1. H-terminated InN(0001), reaction GeH4(g) + H* → GeH3* + H2(g) (exchange with a surface group; the molecule's H atom bonds to the surface group's H atom, and the rest of the molecule stays on the surface) at a surface In atom, θ_H = 0.75 ML, cell area 1.30 nm²: rev-vdW-DF2//r2SCAN+rVV10 (remark: not checked against measurements) adsorption energy before reaction (negative if bound) -0.47 eV, energy of the separated products relative to the separated reactants -0.49 eV, energy of the adsorbed products relative to the separated reactants, before desorption -0.60 eV, ΔE_des of the gaseous product 0.11 eV
2. HfO2(001) (monoclinic phase, bare surface), etch step *HfF + HF(g) → *HfF-F + H (on 1 O), where F is shared with Hf (HF splitting its H-F bond; once the site has reacted with 1 HF), lateral cell area of 1.06 nm²: rev-vdW-DF2//r2SCAN+rVV10 (remark: not checked against measurements; the surface is metastable, as it has a lower form) adsorption energy before reaction (negative if bound) -0.32 eV, reaction energy relative to the separated reactants -2.29 eV
3. α-quartz SiO2(10-10) carrying 7.6 vicinal silanols per nm² of surface, reaction O-H* + SiH3(NiPr2) → O-SiH3* + HNiPr2 (first ligand exchange), 1.31 nm² slab cell: RPBE//r2SCAN+rVV10 (remark: not checked against measurements) adsorption energy before reaction (negative if bound) 0.46 eV, energy of the separated products relative to the separated reactants -0.47 eV, energy of the adsorbed products relative to the separated reactants, before desorption -0.10 eV, ΔE_des of the gaseous product -0.37 eV
4. (100)-oriented Si0.5Ge0.5 with a 2×1 surface whose dimer atoms each carry one Cl, etch step Cl2(g) → Cl (held as an anion, near the surface but with no covalent bond to it) + Cl (on the site's neighbour Ge and the site's own Si), with the surface's Ge-Si (the named bond) parted (the first reaction of Cl2 near the Si-Ge dimer bond of (*Ge)2(*GeCl)SiCl), near the site: one Ge that starts bonded to Cl at 2.16, Si at 2.40, Si at 2.41 and Si at 2.46 Å, 1.22 nm² cell: HSE06-D3(BJ)//r2SCAN+rVV10 with a ωB97M-V cluster correction (remark: not checked against measurements; one random arrangement of the alloy) reactant adsorption energy (negative if bound) -0.17 eV, product energy relative to the separated reactants 0.26 eV